| Crystal | Case | Method | Remark | Minimum O–Hf bond length [Å] | max. O-Hf bond distance [Å] | Substrate–adsorbate bond distance d(O–Si) [Å] |
|---|---|---|---|---|---|---|
| hydroxylated m-HfO2(-111) surface with terminal OH, bridging OH and H2O coverages of 2.3, 2.3 and 2.3 nm⁻² | surface O atom (bonded to 2 Hf, and to Si of the adsorbate; 1.2 Å below the adsorbate-free surface's top heavy atom) beside reacted Si2Cl6 (split into Cl4Si2 (on O) and 2 × Cl (on Hf)), at a coverage of 0.76/nm² | r²SCAN+rVV10 | other products may be lower | 2.23 | 2.43 | 1.66 |